(Ta, N) co-doped rutile TiO2 with 2 Ta replacing Ti and 2 N replacing O in 8 formula units, lowest arrangement found, stress-free, space group P1, the ideal rutile cell's axes a ≤ b by DFT-LDA (remark: not checked against measurements) -> unit-cell edge length a 4.615 Å, unit-cell edge length b 4.616 Å, cell length c 2.962 Å, volume per f.u. 31.55 Å³, largest cell-angle deviation Δθ_max from 90° 0.1 degrees
loss of one H atom from adsorbed CH2OH to the N/Ti-terminated TiN(100) surface, leaving HCHO* and H* by harmonic transition-state theory on r²SCAN+rVV10//rev-vdW-DF2 (remark: the same calculation in rev-vdW-DF2 missed its lab check on barriers) -> log10 of the rate constant of the forward reaction in s⁻¹ at 200 °C 6.7, log10 of the rate constant of the forward reaction in s⁻¹ at 300 °C 7.7, log10 of the rate constant of the forward reaction in s⁻¹ at 400 °C 8.4, 300 °C reverse rate constant per site at unit coverages, log10(k/s⁻¹) 5.8
BN (F-43m), As substituting for N at an intrinsic stacking fault (ISF) on (111), charge 0 by r2SCAN meta-GGA -> Bader charge of As at the site nearest the fault plane -1.00 e, distance between arsenic and its closest atom, for As on the site nearest the fault plane 1.822 Å, arsenic Bader net charge away from the fault (bulk-like site) -1.06 e, As nearest-neighbour distance far from the fault plane 1.816 Å, relaxation volume far from the fault 13.5 Å³
CHC(a) → CH(a) + C(a) on the molybdenum (321) surface by rev-vdW-DF2 -> d(C–C) at the saddle point for the bond being cleaved 2.03 Å, transition-state imaginary-mode wavenumber with immobile slab atoms, sign dropped 384 cm-1, Q_ads^TS (Bader, net) -1.75 e, ZPE(TS) − ZPE(reactant state) -0.06 eV
reaction 1/2 [ScCl3]2(g) + 3 [AlI3]2(g) + 6 H2(g) → Al3Sc(s) + 3 AlClI2(g) + 12 HI(g) by rev-vdW-DF2 (remark: this method missed its lab check, putting depositions too far uphill) -> electronic energy change of the reaction, ΔE 14.31 eV, thermodynamic driving force as ΔG of reaction at 200 °C, each gas at 1 bar 9.78 eV, thermodynamic driving force as ΔG of reaction at 300 °C, each gas at 1 bar 8.95 eV, thermodynamic driving force as ΔG of reaction at 400 °C, each gas at 1 bar 8.13 eV
interstitial hydrogen in amorphous indium gallium oxide (In:Ga = 1:5), 180-atom sample no. 1 by r²SCAN + transition-state theory (remark: a learned potential made the glass; the activation energy is too high, to judge by measurements) -> activation energy of diffusion for the defect in the +1 charge state, 100–400 °C 1.40 eV, common logarithm of the pre-exponential diffusion constant D₀ in cm² s⁻¹, charge state +1, 100 to 400 °C -1.4
dissociative electron ionisation of an isolated PbH4 molecule into PbH3⁺, atomic hydrogen and 2 outgoing electrons by ωB97M-V//ωB97X-D3(BJ) (remark: not checked against measurements) -> thermochemical threshold at 0 K 10.27 eV
gaseous (CH2SiH2)2, name: 1,3-disilacyclobutane by r²SCAN-D4//ωB97X-D3(BJ) (remark: this method's mean absolute error is over its lab check's limit) -> VIE 9.44 eV